First-principles data

With r²SCAN, we obtain for Bi$_{2}$Cu$_{5}$B$_{4}$O$_{14}$ (P$\bar{1}$, no. 2) a stiffness coefficient c$_{11}$ of 74.6 GPa, a stiffness coefficient c$_{12}$ of 43.4 GPa, a stiffness coefficient c$_{13}$ of 48.0 GPa, a stiffness coefficient c$_{22}$ of 140 GPa, a stiffness coefficient c$_{23}$ of 50.5 GPa and a stiffness coefficient c$_{33}$ of 175 GPa.
Calculations on CaMg$_{9}$Pd$_{3}$ (C2/m, no. 12) with r²SCAN yield a stiffness coefficient c$_{46}$ of 0.8 GPa.
Calculations on BiNbSe (C2/m, no. 12) with r²SCAN yield a stiffness coefficient c$_{46}$ of -2.1 GPa.
With r²SCAN, we obtain for YZr$_{2}$Co$_{3}$ (P4/mmm, no. 123) a stiffness coefficient c$_{11}$ of 214 GPa, a stiffness coefficient c$_{12}$ of 67.6 GPa, a stiffness coefficient c$_{13}$ of 61.1 GPa, a stiffness coefficient c$_{33}$ of 223 GPa, a stiffness coefficient c$_{44}$ of 57.3 GPa and a stiffness coefficient c$_{66}$ of 62.2 GPa.
With r²SCAN, we obtain for Sr$_{8}$MgIn$_{2}$ (Immm, no. 71) a stiffness coefficient c$_{11}$ of 36.1 GPa, a stiffness coefficient c$_{12}$ of 9.3 GPa, a stiffness coefficient c$_{13}$ of 14.2 GPa, a stiffness coefficient c$_{22}$ of 29.2 GPa, a stiffness coefficient c$_{23}$ of 12.9 GPa and a stiffness coefficient c$_{33}$ of 23.3 GPa.
With r²SCAN, we obtain for CaCuPtO$_{4}$ (C2/c, no. 15) a stiffness coefficient c$_{11}$ of 144 GPa, a stiffness coefficient c$_{12}$ of 79.2 GPa, a stiffness coefficient c$_{13}$ of 108 GPa, a stiffness coefficient c$_{22}$ of 195 GPa, a stiffness coefficient c$_{23}$ of 122 GPa and a stiffness coefficient c$_{33}$ of 232 GPa.
Calculations on GeSbF$_{5}$ (P1, no. 1) with r²SCAN+rVV10 yield a stiffness coefficient c$_{44}$ of 9.1 GPa, a stiffness coefficient c$_{55}$ of 12.4 GPa, a stiffness coefficient c$_{66}$ of 13.3 GPa, a stiffness coefficient c$_{14}$ of -0.2 GPa, a stiffness coefficient c$_{15}$ of -1.0 GPa and a stiffness coefficient c$_{16}$ of -0.3 GPa.
With r²SCAN, we obtain for CoZn$_{5}$ (Cmmm, no. 65) a stiffness coefficient c$_{44}$ of 58.8 GPa, a stiffness coefficient c$_{55}$ of 84.3 GPa and a stiffness coefficient c$_{66}$ of 61.8 GPa.